First-principles data

[r2SCAN] Sr2Ag3Ga5 (Ibam): volume expansion upon H insertion = 1.5 %, mean binding energy of hydrogen atoms in the host's interstices = -0.11 eV, incorporated H content x (atoms/f.u.) = 1, energy of the H-filled structure relative to competing phases = 72 meV/atom, volume increase per H atom = 3.14 Å3
[r2SCAN] GaCo4Sr2Si3 (P4mm): volume expansion upon H insertion = 2.0 %, mean binding energy of hydrogen atoms in the host's interstices = 0.07 eV, incorporated H content x (atoms/f.u.) = 2, energy of the H-filled structure relative to competing phases = 166 meV/atom, volume increase per H atom = 1.7 Å3